r²SCAN run on Co4Nb3TiSi4 [Pm, #6] finished: mean atomic volume = 14.9 Å^3/atom
vdW-DF2 run on W2TaTi [Imm2, #44], (010) facet, 9.0 Å thick film finished: computed bandgap energy = 0.00 eV
PBEsol run on SnHgSe [P3m1, #156] finished: elastic stiffness constant C44 = 19.09 GPa, Poisson's ratio (Hill) = 0.315, longitudinal wave velocity of the polycrystalline aggregate = 2.320 km/s, aggregate shear-wave velocity V_S = 1.205 km/s, Debye temperature from elastic wave velocities = 134.8 K
Hartree-Fock run on β-cristobalite SiO2 [I-42d, #122], substitutional Ir on the Si site, Ir doping level: 6.25% finished: net spin magnetic moment per cell = 3 μB, max. atomic spin moment m_s = 1.871 μB
r²SCAN run on Rh12Ir3Fe [P4/mmm, #123], substitutional Ag on the Rh site (site 1 of 5), Ag doping level: 4.17% finished: density of states N(E) averaged over approximately E_F ± 0.4 eV = 1.158 states/eV per atom, spin polarisation in the vicinity of the Fermi level = 1.52 %, net spin magnetic moment per cell = 8.687 μB, max. atomic spin moment m_s = 3.441 μB
vdW-DF2 run on Al2Zr3 [P42/mnm, #136], (100) facet, 15.2 Å thick film (remark: doubtful: it includes the strain energy of another functional's geometry) finished: surface energy σ = 1.62 J/m2
r²SCAN+SOC run on Cu3RuY4 [P4/mmm, #123], (110) facet, 12.0 Å thick film finished: work function Φ = 3.38 eV
HSE06 run on Pt2MgGa2 [Cm] finished: mean atomic volume = 16.9 Å^3/atom
PBEsol run on In3CuAg3 [P63/mmc, #194], (10-10) facet, 14.4 Å thick film finished: surface energy σ = 0.70 J/m2
rVV10 run on Bi4InTe7 [P-3m1, #164] finished: density of states N(E) averaged over approximately E_F ± 0.4 eV = 0.254 states/eV per atom
HSE06 run on IrAl2 [P-62m], (10-10) surface, 12.3 Å film finished: density of states N(E) averaged over approximately E_F ± 0.2 eV = 0.263 states/eV per atom
PBEsol run on distorted perovskite HfSrS3, (100) facet, 7.0 Å thick film finished: computed minimum direct band gap = 1.997 eV
r²SCAN run on PtCoSi2 [P21, #4], (001) facet, 14.1 Å thick film finished: surface energy σ = 0.95 J/m2
HISS+SOC run on Bi2Ca3NaH [Immm, #71], (100) facet, 9.2 Å thick film finished: ionisation energy = 2.90 eV
r²SCAN run on L10 CuAu, substitutional Mn on the Cu site, 1-in-16 replacement (remark: doubtful) finished: substitution energy E_sub = -0.47 eV
HSE06 run on In5Al [Fmmm], Ge substituting for Al, 1 in 4 (remark: doubtful: the cells may differ in a second way, such as a distortion that only some of them made, so their differences needn't come from the stated change) finished: substitution energy E_sub = 0.23 eV
r²SCAN+rVV10 run on CrGeO4 [I41md, #109], (110) facet, 8.8 Å thick film (remark: doubtful: it includes the strain energy of another functional's geometry) finished: surface energy σ = 1.57 J/m2
PET-OMAD-S (machine-learned potential) run on ZnN6 [C2] finished: ΔE_f = 0.27 eV atom⁻¹ [lab value: ZnN6 (phase not stated): formation enthalpy = 52 kcal/mol (298.15 K)]
r²SCAN+SOC run on MoW4Ta2 [Cm, #8], (010) facet, 9.0 Å thick film finished: density of states N(E) averaged over approximately E_F ± 0.2 eV = 0.664 states/eV per atom
PBEsol run on Cd3Mg3Se4Te2 [P3m1, #156], substitutional Bi on the Te site (next to 4 Cd), 1-in-8 replacement finished: substitution energy E_sub = 1.67 eV
r²SCAN run on Hg3CdSe2S2 [Cmm2, #35] finished: average distance between S and its 4 nearest neighbours = 2.579 Å
r²SCAN run on SnGeSi4C4 [Cm, #8] finished: mass per unit volume = 4.474 g/cm3, mean nearest-neighbor separation = 1.961 Å, unit-cell edge length a = 17.39 Å, unit-cell parameter b = 3.251 Å, lattice parameter c = 4.790 Å, cell angle beta (conventional cell) = 105.5 deg
HSE06+D3 run on Hf4ZrS10 [C2/m], sheet, 1 layer finished: ionisation energy = 7.01 eV
WC run on GaTi4C3 MAX phase, substitutional Nb on the Ti site (3-fold site), Nb doping level: 12.5% finished: density of states N(E) averaged over approximately E_F ± 0.4 eV = 0.295 states/eV per atom
LDA run on V5BGe3 [P63/mcm, #193] finished: density of states N(E) averaged over approximately E_F ± 0.4 eV = 0.764 states/eV per atom
r²SCAN+rVV10 run on NaO2Br [P21/c, #14], neutral vacant Br site, 32-atom supercell (remark: doubtful) finished: net spin magnetic moment per cell = 0.500 μB, max. atomic spin moment m_s = 0.205 μB
PBEsol run on Cd2MgSe3 [Cc, #9] finished: ΔE_f = -0.78 eV atom⁻¹
BLYP run on FeNi3 [P4/nmm, #129], (100) facet, 6.1 Å thick film finished: net spin moment = 1.21 μB per atom
HSE12s run on AuNiY [P21/c, #14], (001) facet, 13.7 Å thick film finished: computed bandgap energy = 0.00 eV
PET-OMat-S (machine-learned potential) run on Co4PdNi [P3m1], (11-20) surface, 3.8 Å film finished: surface energy σ = 2.20 J/m2
HSE06 run on TiWTa2C4 [Cmmm, #65] finished: density of states N(E) averaged over approximately E_F ± 0.4 eV = 0.265 states/eV per atom
HSE06 run on Hf4C3S [R-3m, #166] finished: density of states N(E) averaged over approximately E_F ± 0.4 eV = 0.272 states/eV per atom